Formula & Case & Functional & Remark & Conduction band minimum below the vacuum level [eV] \\
\hline
Pb2SSe & free-standing 2D crystal & GGA-PBEsol & - & 3.00 \\
SnHfN2Cl2 & free-standing 2D crystal & GGA-PBE & doubtful & 4.89 \\